Computed values

At the r2SCAN level, C (space group Fd-3m) (in shear on (111) along [-1-12], other stresses relaxed) (remark: this method missed its lab check) shows a normalized ideal shear strength τ_max/G of 0.263.